| Crystal | Space group | Case | Functional | Remark | Result | lab value |
|---|---|---|---|---|---|---|
| CdI2-type tin diselenide | - | sheet, 5 layers | HSE06@PBE | - | computed energy band gap 1.11 eV | bulk SnSe2 (CdI2 type (C6), P-3m1): band gap = 1.0 eV (indirect) |
| ordered RbCd4As0.5P2.5 | P2/m, #10 | - | SevenNet-l3i5 (machine-learned potential) | - | GH 15.65 GPa; aggregate Young's modulus Y (VRH) 40.00 GPa; largest normal-mode wavenumber at the simulation cell's Brillouin-zone center 270.8 cm-1; excess enthalpy over a mechanical mixture of R-3m RbCd4As3 and R-3m RbCd4P3 -3.305 meV atom⁻¹; Poisson's ratio (Hill) 0.278; longitudinal wave velocity of the polycrystalline aggregate 3.169 km s⁻¹ | - |
| WN (tungsten mononitride) | P6_3mc, #186 | (10-10) slab, 7.5 Å film | GGA-PBE | - | WF 4.33 eV | WN (phase not stated): work function = 5 eV (capacitor top electrode material) |
| beta-germanium nitride | - | (0001) slab, 7.7 Å film | PBE0@PBE | - | CBM depth below vacuum 4.50 eV | - |
| Sb2Te3 (antimony telluride) | Pnma, #62 | neutral antimony vacancy (V_Sb) (7-fold site), 40-atom cell, Te-rich | MACE-MPA-0+D3(BJ) (machine-learned potential) | - | defect formation enthalpy ΔHf 1.05 eV | - |
| ordered Hf0.5Zr0.5O2 | P-4m2, #115 | neutral oxygen vacancy (V_O) (next to 2 Hf), 24-atom cell | GGA-PBE | - | computed widest DOS gap near the Fermi level EF 2.777 eV; computed occupied-unoccupied gap 1.154 eV | - |
| BiSbTe3 | - | sheet | GGA-PBEsol | doubtful | ionisation energy 4.25 eV | - |
| In2GaAsP2 | Cc | - | AM05 | - | electron effective mass m* 0.05 m₀ | - |
| Mg2Zn3S4Se | R3m | - | vdW-DF2 | - | computed widest DOS gap near the Fermi level EF 1.972 eV; computed occupied-unoccupied gap 1.972 eV | - |
| PdPtSe2S2 | P2_1/c, #14 | (010) slab, 11.1 Å film | GGA-PBE | - | computed energy band gap 0.00 eV | - |
| Ti5VC6 | C2/m | - | PET-OMat-S (machine-learned potential) | - | formation enthalpy -0.81 eV/atom | - |
| Cr3Ge2 | P-6m2, #187 | silicon on the germanium site (Si_Ge) (3-fold site), 1 in 12 | LDA | doubtful: it includes the strain energy of another functional's geometry | ΔE_sub -0.45 eV | - |
| hexagonal nickel(II) telluride | - | (11-20) slab, 6.0 Å film | r²SCAN | - | surface energy γ 0.51 J m-2 | - |
| Al2Sc3YN6 | Pm, #6 | - | r²SCAN | - | mean bond length at the Sc site for 6-fold coordination 2.270 Å; mean bond length at the Al site for 6-fold coordination 2.247 Å | - |
| MnP-type PdGe | Pnma | (001) surface, 12.4 Å film | r2SCAN+D3(BJ)-ATM | doubtful | density of states N(E) averaged over approximately EF ± 0.2 eV 0.386 states/eV per atom | - |
| SiC | C2 | neutral Si-on-C antisite (site 3 of 3), 30-atom cell | LDA | - | density of states N(E) averaged over approximately EF ± 0.4 eV 0.162 states/eV per atom | - |